{"compound": "monoclinic HgC4N2H4Br2 (100) surface", "space_group": "C2/m", "system": "17.9 Å film", "method": "HSE12s", "EA [eV]": 3.42}
{"compound": "orthorhombic intermetallic FeCo5 (010) surface", "space_group": "Cmmm", "system": "15.8 Å film", "method": "DFT (PBEsol)", "electronic DOS in a window of about ±0.2 eV centered on the Fermi energy [states/eV per atom]": 1.137, "largest single-site spin moment (m_max) [μB]": 2.581}
{"compound": "TiHf2NbC4", "space_group": "R3m", "system": "(11-20) surface, 8.0 Å film", "method": "PET-OMAD-S (machine-learned potential)", "specific surface energy [J/m2]": 3.63}
{"compound": "Ta2RuPt", "space_group": "C2/m", "system": "(001) surface, 9.7 Å film", "method": "DFT (PBEsol)", "calculated VBM–CBM gap [eV]": 0.00}
{"compound": "Hf2ZrPd9", "space_group": "P4/mmm", "system": "neutral Hf vacancy, 24-atom cell", "method": "optB88-vdW", "remark": "doubtful: the average over energy may be far from the value at the Fermi level itself, and can even change the other way", "electronic DOS in a window of about ±0.4 eV centered on the Fermi energy [states/eV per atom]": 0.488}
{"compound": "tetragonal CuOSSc (100) surface", "space_group": "P4/nmm", "system": "7.2 Å film", "method": "DFT (r2SCAN)", "remark": "doubtful: the cells may differ in a second way, such as a distortion that only some of them made, so their differences needn't come from the stated change", "ionisation energy [eV]": 4.10}
{"compound": "Sn2CdTe3", "space_group": "Fmmm", "method": "r2SCAN+SOC", "volume [A^3/atom]": 30.9}
{"compound": "rhombohedral Ca4S3 (calcium sulfide)", "space_group": "R-3m", "system": "(10-11) facet, 3.4 Å film", "method": "PET-OMat-S (machine-learned potential)", "specific surface energy [J/m2]": 0.57}
{"compound": "tetragonal intermetallic Ag5Cu4", "space_group": "I4/mmm", "method": "rev-vdW-DF2", "electronic DOS in a window of about ±0.4 eV centered on the Fermi energy [states/eV per atom]": 0.303}
{"compound": "trigonal Ba3FeO6Sb2", "space_group": "P-3m1", "method": "DFT (r2SCAN)", "remark": "not the ground state", "largest single-site spin moment (m_max) [μB]": 3.696}
{"compound": "monoclinic Ca2AlBiO6 (calcium aluminum bismuth oxide)", "space_group": "P21/c", "method": "mBJ", "calculated electronic gap between occupied and empty levels [eV]": 2.859}
{"compound": "monoclinic AcLaSe2Te2Tl2", "space_group": "P2/m", "method": "DFT (PBEsol)", "longitudinal wave speed cL in a polycrystal [km/s]": 2.852, "transverse wave speed cT in a polycrystalline solid [km/s]": 1.599, "Debye temperature (elastic) [K]": 162.1}
{"compound": "tetragonal intermetallic V3Mo2Rh (110) surface", "space_group": "P4/mmm", "system": "6.4 Å film", "method": "HSE12", "remark": "doubtful: it includes the strain energy of another functional's geometry", "specific surface energy [J/m2]": 3.05}
{"compound": "trigonal CV2", "space_group": "P-3m1", "method": "r2SCAN+SOC", "electronic DOS in a window of about ±0.4 eV centered on the Fermi energy [states/eV per atom]": 0.524}
{"compound": "tetragonal intermetallic Ag9Cu (110) surface", "space_group": "P4/m", "system": "9.0 Å film", "method": "DFT (r2SCAN)", "mean nearest-neighbour distance [Å]": 2.778, "z_max − z_min of the slab's atomic positions [Å]": 8.056, "smallest interatomic separation [Å]": 2.726}
{"compound": "trigonal intermetallic PdPtSn", "space_group": "P31m", "system": "neutral interstitial C atom (C_{i}), 27-atom cell, from the pure elements", "method": "DFT (r2SCAN)", "formation energy E_f [eV]": 3.46}